gas-phase elimination of an atomic hydrogen anion from GeH2(NH2)⁻ to leave GeH(NH2) was studied in ωB97M-V//ωB97X-D3(BJ) (remark: not checked against measurements), where its dissociation energy at 0 K equals 2.28 eV.

AlH2Br* dissociation to AlHBr* + H* at the (110) surface of tungsten was studied in r2SCAN+rVV10//rev-vdW-DF2 (remark: the same calculation in rev-vdW-DF2 missed its lab check), where its activation barrier relative to the adsorbed reactant equals 0.01 eV and its transition-state energy relative to the gas-phase reactant equals -3.88 eV.

Hydrogen in an interstitial position (H_i) in Ti2AlN (P6_3/mmc) (minimum-energy configuration, H uptake from H2 gas) was studied in PBEsol on rescaled r2SCAN geometries (remark: not checked against measurements), where its solution energy E_sol excluding zero-point energy equals -0.09 eV and its energy of solution corrected for zero-point vibrations using r2SCAN frequencies equals -0.05 eV.

gaseous cyclo[CH(CH3)CH2CH2CH2CH2] (10 Pa in 100 Pa N2) was studied in unimolecular rate theory on r2SCAN-D4//PBE0-D3(BJ) (remark: the same calculation in ωB97M-V missed its lab check on main-group rates; faster routes may be missing), where its log10 of the upper limit to the total single-step unimolecular decomposition rate in s⁻¹ at 100 °C equals -25.8, its log10 of the upper limit to the total single-step unimolecular decomposition rate in s⁻¹ at 200 °C equals -16.3, its log10 of the upper limit to the total single-step unimolecular decomposition rate in s⁻¹ at 300 °C equals -10.0, its log10 of the upper limit to the total single-step unimolecular decomposition rate in s⁻¹ at 400 °C equals -5.7 and its lower bound on the temperature at which the total one-step unimolecular decomposition rate reaches 0.01 s⁻¹ equals 515 °C.

Within DFT (r2SCAN), carbon replacing nitrogen (CN) in wurtzite AlN (μ_tot(q = 0) = 1 μB, μ_tot(q = -1) = 0 μB) (remark: this level is far from its measurements; this method missed its lab check) is found to have an ε(-/0) − Ev of 1.21 eV and an Ec − ε(-/0) of 3.69 eV.

O interstitial in an amorphous In-Zn mixed oxide (In:Zn = 1:3 by moles of metal) (at a site where it rests at charge 0 as a peroxide ion, with O bonded to Zn at 1.98 Å, In at 2.13 Å, and O bonded to Zn at 1.95 Å, Zn at 2.16 Å, Zn at 2.19 Å) was studied in HISS (remark: a learned potential made the glass; not checked against measurements, and a related check on crystals missed; a single hole may be bound too weakly; one site in one model), where its Ec − ε(-/0) equals 0.94 eV, its Ec − ε(2-/-) equals 1.34 eV, its ε(-/0) − Ev equals 2.02 eV and its ε(2-/-) − Ev equals 1.62 eV.

Within harmonic transition-state theory on r2SCAN+rVV10//rev-vdW-DF2, the elementary step Co(CH2CHCH)(CO)3* → Co(CO)3* + CH2CHCH* on CoAl(110) with mixed Al/Co termination (remark: the same calculation in rev-vdW-DF2 missed its lab check on barriers; the energy of spin polarization is rev-vdW-DF2's; the program warned about an electronic state; the slab's lower magnetic state isn't used) is found to have a log10 k_fwd (s⁻¹) at 200 °C of 12.2, a log10 k_fwd (s⁻¹) at 300 °C of 12.3, a log10 k_fwd (s⁻¹) at 400 °C of 12.3 and a lg(k_rev/s⁻¹) at 300 °C, site-normalised, unit coverages of 11.9.

Au dissolved in Mo2N (I4_1/amd) (chemical potentials bounded by the elemental phases or spontaneous vacancy formation, competing compounds not considered) was studied in DFT (r2SCAN) (remark: not checked against measurements; the host's order may not be its lowest; the perfect host can distort, which makes this less sure; a lower, rearranged form of the interstitial may be missing; this route is in doubt), where its Q_int (equilibrium, Mo-rich, from the most stable site) equals 6.16 eV and its Q_int (equilibrium, N-rich, from the most stable site) equals 6.18 eV.

the gas-phase oxidative addition CoCp(CO) + HI → CoHCpI(CO) was studied in PW6B95-D3(BJ)//ωB97X-D3(BJ) (remark: the same calculation in ωB97M-V missed its lab check on transition metals' reaction enthalpies), where its enthalpy of reaction at 298 K equals -82.3 kJ/mol.

Tin replacing hafnium (SnHf) in baddeleyite-type HfO2 (charge 0, atom: O with 1 Sn at 2.11 Å and 3 Hf at 2.18 to 2.28 Å, 2.1 Å from the defect) was studied in HSE06 ΔSCF on r2SCAN geometries (remark: such values missed their lab check), where its O 1s XPS chemical shift vs. the equivalent site in the defect-free crystal equals 0.09 eV and its O 1s core-level binding energy shift relative to the average over O sites in the perfect crystal equals 0.35 eV.

O-deficient Si-doped monoclinic HfO2 (P21/c), 3.12% of cations replaced by Si and 1.56% of O sites vacant without charge compensation (cell and ions relaxed to zero stress, single Hf31SiO63 SQS cell) was studied in r2SCAN+rVV10, where its mean Born dynamical charge of Si equals 3.12 e, its mean Born dynamical charge of Hf equals 5.15 e and its mean Born dynamical charge of O equals -2.59 e.

a single gas-phase pair of neutral Ne and Re atoms (CM-frame energies, classical scattering off the repulsive wall of the lowest electronic state found) was studied in scalar-relativistic PBE0 (remark: not checked against measurements), where its elastic momentum-transfer cross section Qm at 100 eV equals 3.33 Å², its elastic momentum-transfer cross section Qm at 300 eV equals 1.97 Å², its elastic momentum-transfer cross section Qm at 1000 eV equals 1.04 Å² and its elastic momentum-transfer cross section Qm at 3000 eV equals 0.519 Å².

Within rev-vdW-DF2, TiCl adsorbed on C49 TiSi2(021) with Si termination (a < c < b setting) is found to have a net charge of the adsorbed species by Bader analysis of 0.65 e, a work function shift on adsorption at 1 adsorbate per 1.36 nm² of 0.29 eV and a maximum harmonic vibrational wavenumber of the adsorbate of 433 cm⁻¹.

A surface Al atom (bonded to 6 Ru and 4 Al, and to Cl of the adsorbate; level with the adsorbate-free surface's top heavy atom) beside reacted SiH2Cl2 (split into ClSi (on Ru), 2 × H (on Ru) and Cl (on Al and Ru)) on bare RuAl(110) surface (at a coverage of 1.00/nm²) was studied in r2SCAN on r2SCAN+rVV10 geometries (remark: other products may be lower), where its Bader charge on Al in the ground state equals 1.99 e and its atoms-in-molecules (AIM) charge on Al with the core vacancy present and its charge counted equals 0.61 e.

a 2-atom W cluster on bare ZrN(100) (lowest form found, unreacted with the surface) was studied in r2SCAN+rVV10 (remark: this method missed its lab check), where its binding energy per atom relative to isolated adatoms (positive = bound) equals 0.98 eV, its energy to remove one atom from the cluster as an isolated adatom equals 1.96 eV, its ΔE per atom relative to bulk metal equals 3.29 eV and its Eb = (E_slab + n E_atom − E_cluster/slab)/n equals 5.06 eV.

An aluminum–arsenic defect pair (AlC–AsC) in cubic diamond (C) (most stable geometry for each charge state) was studied in hybrid DFT (HSE06) (remark: the pair may not be bound), where its lowest principal elastic dipole moment at charge 0 (positive sign: defect expands the lattice) equals 46.7 eV, its middle principal value of the elastic dipole tensor Pij at q = 0 (positive = expands the crystal) equals 64.7 eV and its largest principal value of the elastic dipole tensor in charge state 0 (positive for lattice expansion) equals 64.7 eV.

the transition state for diffusion of O into the Ni/Si-terminated NiSi(111) surface (axes b < a < c, the most weakly bound atom of an adsorbed layer of 10.4 O atoms/nm² (8 per cell), with the others left on the surface, between its most stable site on the surface and that up to 2.15 Å deep) was studied in rev-vdW-DF2 (remark: the layer reconstructs the surface, and other reconstructions may be lower; the saddle leads to a state with another adatom moved), where its largest atomic displacement in the host lattice caused by all the cell's oxygen atoms together equals 1.89 Å and its O-induced host strain energy (supercell total for all O atoms) equals 6.15 eV.

Within harmonic transition-state theory on optB88-vdW//rev-vdW-DF2, the reaction CCHCHCHCHC* + O* → CCHCHCCHC* + OH* on the Ru(10-11) surface (remark: the same calculation in rev-vdW-DF2 missed its lab check on barriers) is found to have a log10 of the forward rate constant in s⁻¹ at 200 °C, per site at unit coverages of -0.8, a log10 of the forward rate constant in s⁻¹ at 300 °C, per site at unit coverages of 1.7, a log10 of the forward rate constant in s⁻¹ at 400 °C, per site at unit coverages of 3.5 and a lg(k_rev/s⁻¹) at 300 °C, site-normalised, unit coverages of 2.4.

substitutional Mo on the W site with an adjacent H adatom in freestanding single-layer 2H-WS2 was studied in r2SCAN+rVV10+SOC (remark: the same atoms are lower as another defect; such values missed their lab check), where its ε(0/+) − Ev equals 0.64 eV, its Ec − ε(0/+) equals 1.07 eV and its ε(+1/0) − E_vac equals -5.08 eV.

Within hybrid DFT (HSE06), boron replacing silicon (BSi) in sinoite (Si2ON2) (remark: a lower state may be missing; the host's gap may be too narrow; not checked against measurements) is found to have an ε(0/+) − Ev of 0.21 eV, an Ec − ε(0/+) of 6.38 eV, an ε(-/0) − Ev of 1.06 eV and an Ec − ε(-/0) of 5.54 eV.

Within RPBE//rev-vdW-DF2, dissociation of adsorbed SiF4 into SiF3* and F* on Si-terminated t-MoSi2(112) (tetragonal) (remark: DFT didn't follow the whole path) is found to have an activation barrier relative to the adsorbed reactant of 1.16 eV and a transition-state energy relative to the gas-phase reactant of 1.23 eV.

The etch step (*N)2(*NH)Si(OH) + H2O(g) → (*N)2Si(OH)2···*NH2 (H2O adding across the Si-N back bond (to *NH), with a neighbouring group of the surface as the proton's relay) on β-Si3N4(0001) with surface group densities of 6.0 nm⁻² for OH and 6.0 nm⁻² for NH (computational cell spanning 1.50 nm² in the surface plane) was studied in transition-state theory on HSE06-D3(BJ)//r2SCAN+rVV10 (remark: r2SCAN+rVV10 missed its lab check on barriers; the surface is metastable, as it has a lower form), where its log₁₀[r(1 Torr, 25 °C)/s⁻¹] for reaction from the gas phase (r per free site) equals -21.0, its log₁₀[r(1 Torr, 250 °C)/s⁻¹] for reaction from the gas phase (r per free site) equals -11.6, its log₁₀[r(1 Torr, 600 °C)/s⁻¹] for reaction from the gas phase (r per free site) equals -6.5, its base-10 logarithm of the first-order rate constant in s⁻¹ for reaction of the adsorbed reactant at 25 °C equals -19.2, its base-10 logarithm of the first-order rate constant in s⁻¹ for reaction of the adsorbed reactant at 250 °C equals -6.1 and its base-10 logarithm of the first-order rate constant in s⁻¹ for reaction of the adsorbed reactant at 600 °C equals 0.7.

a single gas-phase pair of neutral Kr and W atoms (lowest state found, a positive value means W is the positive end of the dipole) was studied in scalar-relativistic r2SCAN, where its dipole moment function μ(R) at R = 0.8 Å equals -2.37 D, its dipole moment function μ(R) at R = 0.9 Å equals -1.60 D, its dipole moment function μ(R) at R = 1 Å equals -0.96 D, its dipole moment function μ(R) at R = 1.1 Å equals -1.38 D, its dipole moment function μ(R) at R = 1.2 Å equals -0.97 D and its dipole moment function μ(R) at R = 1.3 Å equals -0.75 D.

Sc on In's site in zinc-blende InAs (F-43m) (neutral, 1e20 defects/cm³) was studied in PBEsol (partly with r2SCAN force constants) + T-matrix and Boltzmann transport (remark: the same calculation in r2SCAN missed its lab check; the host's gap nearly or wholly closes in this functional), where its κph at room temperature for a 20 nm phonon-boundary scattering length equals 2.60 W/(m K), its κph at room temperature for a 100 nm phonon-boundary scattering length equals 4.76 W/(m K) and its κph at room temperature for a 1000 nm phonon-boundary scattering length equals 8.13 W/(m K).